- amorphous SiO2-Al2O3-Ta2O5 (27.1 mol% Al2O3 and 6.7 mol% Ta2O5, balance SiO2): HSE06 (remark: a learned potential made the glass) calculated gap with tail states 5.56 eV
- amorphous Al40.5Y36Si12.5La11 oxide: HSE06 (remark: a learned potential made the glass) calculated gap with tail states 5.31 eV
- amorphous Al0.38Si0.37Y0.25OxNy (N/(N+O) = 0.29): HSE06 (remark: a learned potential made the glass) calculated gap with tail states 4.22 eV
- amorphous Al40.5La36Si16.5Ti7 oxide: HSE06 (remark: a learned potential made the glass) calculated gap with tail states 5.18 eV
- amorphous SiO2-La2O3-Al2O3 (21.3 mol% La2O3 and 20.6 mol% Al2O3, balance SiO2): HSE06 (remark: a learned potential made the glass) calculated gap with tail states 5.63 eV